B on Si sites at the (211) twin boundary in C11b MoSi2, X_Si substitutional at the GB, distance to GB plane 3.4 Å, one X atom per 0.85 nm² / r2SCAN (remark: not checked against measurements) / segregation energy relative to a substitutional site in bulk MoSi2 (negative = favorable segregation): -0.24 eV
Sb substituting for Si at the coincidence interface of tetragonal MoSi2(110) with Ti-terminated TiN(111), solute coverage 1 atom per 0.71 nm², 4:9 coincidence cell, 0.1° rotation, TiN strained 0.9% and 0.6% / PBEsol (remark: not checked against measurements; an idealized interface, with no sites tried inside the TiN) / min E_seg vs. substitutional solute in bulk MoSi2 (E_seg < 0: segregation favored): -0.59 eV